First-principles data

Task: estimate the HSE06 + SOC result for electrons in RbSrCl3 [Pnma].
Answer: thermoelectric power at 300 K and a carrier density of 1e+18 cm⁻³ -380 μV/K, thermoelectric power at 300 K and a carrier density of 1e+19 cm⁻³ -191 μV/K and thermoelectric power at 300 K and a carrier density of 1e+20 cm⁻³ -58 μV/K

Q: What does r2SCAN + SOC give for holes in As2Se3 (arsenic triselenide) [P-1]?
A: The thermoelectric power at 300 K and a carrier density of 1e+18 cm⁻³ is 516 μV/K, the thermoelectric power at 300 K and a carrier density of 1e+19 cm⁻³ is 320 μV/K, the thermoelectric power at 300 K and a carrier density of 1e+20 cm⁻³ is 136 μV/K and the thermoelectric power at 300 K and a carrier density of 1e+21 cm⁻³ is 27 μV/K.

Q: What does r2SCAN + SOC give for holes in Ba2HfO4 [Pbam]?
A: The thermoelectric power at 300 K and a carrier density of 1e+18 cm⁻³ is 694 μV/K, the thermoelectric power at 300 K and a carrier density of 1e+19 cm⁻³ is 497 μV/K, the thermoelectric power at 300 K and a carrier density of 1e+20 cm⁻³ is 306 μV/K and the thermoelectric power at 300 K and a carrier density of 1e+21 cm⁻³ is 141 μV/K.

Q: What does r2SCAN + SOC give for holes in BiAuOS [C2/m] (remark: The undoped crystal's own electrons and holes change the coefficient by 10 μV/K or more up to 10²⁰ per cm³ at 300 K, up to 10²⁰ at 600 K and up to 10²⁰ at 900 K, and the second set's often at heavier doping and lower temperature too. Those values hang on the overlap, and on giving electrons and holes the same relaxation time. r2SCAN can close a real gap. HSE06 gives these bands a gap of 0.03 eV)?
A: The thermoelectric power at 300 K and a carrier density of 1e+18 cm⁻³ is 48 μV/K, the thermoelectric power at 300 K and a carrier density of 1e+19 cm⁻³ is 50 μV/K, the thermoelectric power at 300 K and a carrier density of 1e+20 cm⁻³ is 51 μV/K and the thermoelectric power at 300 K and a carrier density of 1e+21 cm⁻³ is 26 μV/K.